Calculated properties

MgTl2SiTe3Se in Cm by r2SCAN → mean nearest-neighbour (NN) distance of tellurium for a coordination number of 2 2.683 Å, mean nearest-neighbour (NN) distance of selenium for a coordination number of 2 2.441 Å
ordered SnTe0.25S1.75 in Fmm2 by r2SCAN+D3(BJ) → mean nearest-neighbour (NN) distance of tellurium for a coordination number of 2 2.729 Å
Ba2Y2TeSe3H2 in Fmmm by HSE06 → mean nearest-neighbour (NN) distance of tellurium for a coordination number of 2 2.975 Å
CaIn2Te2S2 in C2 by HSE06 → mean nearest-neighbour (NN) distance of tellurium for a coordination number of 2 2.795 Å, mean nearest-neighbour (NN) distance of sulfur for a coordination number of 2 2.493 Å
SrCaIn2Al2Te4Se4 in P2 by HSE06 → mean nearest-neighbour (NN) distance of tellurium for a coordination number of 2 2.711 Å, mean nearest-neighbour (NN) distance of selenium for a coordination number of 2 2.517 Å
SnGeTe3S in P1 by PBEsol → mean nearest-neighbour (NN) distance of tellurium for a coordination number of 2 2.730 Å
Ga2TeSe2 in P1 by HSE06 → mean nearest-neighbour (NN) distance of tellurium for a coordination number of 2 2.645 Å